DFT results

TiAu8 in I4/mmm was studied in HSE06 hybrid DFT, where its ΔH$_f$ equals -0.08 eV per atom.
SrRh$_2$As$_2$ in P2$_1$/c was studied in N12 (remark: doubtful: it includes the strain energy of another functional's geometry), where its ΔH$_f$ equals -0.77 eV per atom.
Sc2N in I41/amd was studied in PET-OMAD-S (machine-learned potential), where its ΔH$_f$ equals -1.43 eV per atom.
In2AlGa2As4Sb in Cm was studied in HSE06 hybrid DFT, where its ΔH$_f$ equals -0.40 eV per atom.
LaY$_2$In$_3$Se$_6$ in C2/m was studied in PET-OMAD-S (machine-learned potential), where its ΔH$_f$ equals -1.27 eV per atom.
Within DFT (PBEsol), MgGa2SeSTe2 in P1 is found to have a ΔH$_f$ of -0.62 eV per atom.
Within HSE06 hybrid DFT, MgCuZn$_2$Se$_4$ in I$\bar{4}$2m (remark: doubtful: it includes the strain energy of another functional's geometry) is found to have a ΔH$_f$ of -0.74 eV per atom.
Hg3Zn3SeS3Te2 in Cm was studied in r2SCAN meta-GGA, where its ΔH$_f$ equals -0.44 eV per atom.
Y$_2$Ga$_6$As$_3$N$_5$ in Amm2 was studied in DFT (PBEsol), where its ΔH$_f$ equals -0.52 eV per atom.
Ti2Co in Fd-3m was studied in DFT-LDA (remark: doubtful: it includes the strain energy of another functional's geometry), where its ΔH$_f$ equals -0.31 eV per atom.
C15 YbIr$_2$ was studied in DFT (PBEsol) (remark: doubtful: two programs disagree under PBEsol), where its ΔH$_f$ equals -0.57 eV per atom.
Within r2SCAN+rVV10, MgScHfFe in P4mm is found to have a ΔH$_f$ of 0.02 eV per atom.
MnFe2Ge in F-43m was studied in DFT (PBEsol), where its ΔH$_f$ equals -0.11 eV per atom.
Within HSE06 hybrid DFT, Rb$_2$OsO$_4$ in I$\bar{4}$2m is found to have a ΔH$_f$ of -1.27 eV per atom.
Within DFT (PBEsol), ScInN$_2$ in Pmma is found to have a ΔH$_f$ of -0.92 eV per atom.
TaWS3Se in Pm was studied in r2SCAN meta-GGA (remark: doubtful: it includes the strain energy of another functional's geometry), where its ΔH$_f$ equals -0.97 eV per atom.
Within HSE06 hybrid DFT, Ba$_4$AsP in P4/mmm (remark: doubtful: it includes the strain energy of another functional's geometry) is found to have a ΔH$_f$ of -0.98 eV per atom.
Within DFT (PBEsol), Cu$_2$BiSbS$_2$F$_4$ in Amm2 is found to have a ΔH$_f$ of -1.29 eV per atom.
GaAl$_3$P$_2$Sb$_2$ in Cm was studied in TM (remark: doubtful: it includes the strain energy of another functional's geometry), where its ΔH$_f$ equals -0.22 eV per atom.
CdSnAt$_4$ in P2$_1$/m was studied in rVV10, where its ΔH$_f$ equals -0.59 eV per atom.
Within HSE06 hybrid DFT, TiAu9 in C2/m (remark: doubtful: it includes the strain energy of another functional's geometry) is found to have a ΔH$_f$ of -0.11 eV per atom.
Pb$_2$Sn$_2$S$_3$Se in R$\bar{3}$m was studied in SOGGA (remark: doubtful: it includes the strain energy of another functional's geometry), where its ΔH$_f$ equals -0.48 eV per atom.
Within r2SCAN meta-GGA, Ti2Ru3Ga in P-3m1 is found to have a ΔH$_f$ of -0.76 eV per atom.
Pb2Ta2O7 in C2/m was studied in SevenNet-l3i5 (machine-learned potential), where its ΔH$_f$ equals -2.23 eV per atom.
V$_2$MnSn$_2$Si$_4$ in C2 was studied in r2SCAN meta-GGA (remark: doubtful: it includes the strain energy of another functional's geometry), where its ΔH$_f$ equals 0.04 eV per atom.
Within PET-OMat-S (machine-learned potential), ZrNbFe$_2$As$_2$ in Pmn2$_1$ is found to have a ΔH$_f$ of -0.61 eV per atom.
ScHfIrPd in F$\bar{4}$3m was studied in PET-OMat-S (machine-learned potential), where its ΔH$_f$ equals -0.92 eV per atom.
VPt$_2$SSe$_5$ in Cm was studied in r2SCAN+D3(BJ), where its ΔH$_f$ equals -0.56 eV per atom.
Within r2SCAN meta-GGA, CaInAs in P4/nmm is found to have a ΔH$_f$ of -0.89 eV per atom.
Within MS-B86bl, Sn$_2$TiO$_4$ in P4$_2$/mbc (remark: doubtful: it includes the strain energy of another functional's geometry) is found to have a ΔH$_f$ of -1.93 eV per atom.
Within DFT-LDA, Sc$_4$Zn$_6$SiGe in Fmm2 is found to have a ΔH$_f$ of -0.53 eV per atom.
Ca$_2$Cu$_4$SiGe in P$\bar{3}$m1 was studied in DFT (PBEsol), where its ΔH$_f$ equals -0.31 eV per atom.